{"compound": "MnP-type NiSi", "system": "(001) facet, d_slab = 5.5 Å", "method": "PBEsol", "WF [eV]": 4.34, "observed": "NiSi (Pnma): work function 4.82 eV"}
{"compound": "tetragonal Li4OI2", "space_group": "No. 139", "system": "2D sheet, number of layers: 1", "method": "HSE06@PBE", "electron affinity (EA) [eV]": 1.22}
{"compound": "triclinic WReSe4", "space_group": "No. 2", "method": "PBE+D3(BJ)", "DOS near EF (about ±0.4 eV) [states/eV per atom]": 0.307}
{"compound": "tetragonal Ga2PAs", "space_group": "No. 115", "system": "neutral vacancy on the phosphorus sublattice (V_{P}), vs. pure elements, 32 atoms/cell", "method": "PET-OMat-S+D3(BJ) (machine-learned potential)", "formation energy [eV]": 3.13}
{"compound": "γ-CuTi-type ZrAg", "system": "indium substitutional on silver (In_{Ag}), on 1 of 16 sublattice sites", "method": "PET-OMAD-S (machine-learned potential)", "substitution energy E_sub [eV]": 0.03}
{"compound": "YSc2N3", "space_group": "C2/m", "system": "neutral N vacancy (site 3 of 4), 24-atom cell, from the pure elements", "method": "r2SCAN", "formation energy [eV]": 4.03}
{"compound": "monoclinic Bi4Se3SCl4", "space_group": "No. 6", "method": "MACE-MPA-0+D3(BJ) (machine-learned potential)", "mean atomic volume [Å^3/atom]": 27.5}
{"compound": "alpha-Al2S3", "space_group": "No. 169", "system": "arsenic substitutional on sulfur (As_{S}) (site 2 of 3), on 1 of 18 sublattice sites", "method": "MACE-MPA-0 (machine-learned potential)", "substitution energy E_sub [eV]": 2.27}
{"compound": "TiSi", "system": "(010) slab, ~8 Å thick, outermost Ti replaced by Hf", "method": "r2SCAN", "calculated electronic band gap [eV]": 0.00}
{"compound": "H4SnN2F2", "space_group": "C2/m", "system": "sheet, 2 layers", "method": "r2SCAN", "calculated electronic band gap [eV]": 4.09}
{"compound": "orthorhombic InSc3N4", "space_group": "No. 25", "system": "manganese substitutional on scandium (Mn_{Sc}) (site 3 of 3), (001) biaxial strain ε = +2% (a {10-10} plane of the underlying hexagonal structure), substituted fraction 1/12", "method": "r2SCAN", "calculated largest spacing between adjacent energy levels near the Fermi level [eV]": 0.831, "calculated HOMO-LUMO energy gap ΔEHL [eV]": 0.831}
{"compound": "Cu3AgO2", "space_group": "R-3m", "method": "r2SCAN", "polycrystalline shear wave velocity [km s⁻¹]": 1.203, "elastic-constant Debye temperature TD [K]": 168.8}
{"compound": "orthorhombic HfWO5", "space_group": "No. 26", "system": "neutral interstitial xenon atom (Xe_{i}), vs. pure elements, 28 atoms/cell", "method": "r2SCAN", "remark": "doubtful: it includes the strain energy of another functional's geometry", "formation energy [eV]": 0.85}
{"compound": "rhombohedral Ru2RhNiAl4", "space_group": "No. 166", "system": "neutral rhodium on the ruthenium site (Rh_{Ru}), vs. pure elements, 32 atoms/cell", "method": "PBE", "formation energy [eV]": -0.68}
{"compound": "monoclinic HfNbSe4", "space_group": "No. 10", "method": "LDA", "DOS near EF (about ±0.2 eV) [states/eV per atom]": 0.418}
{"compound": "Co2PtPdSi4", "space_group": "Pm", "system": "Au substituting for Co (next to 2 Co, 2 Pt and 6 Si), 1 in 8", "method": "PBEsol", "lattice parameter a [Å]": 5.302, "unit cell dimension b [Å]": 3.428, "unit-cell edge length c [Å]": 5.859, "average bond length at the dopant site (10 nearest neighbors) [Å]": 2.619, "volume change per atom [%]": 2.197}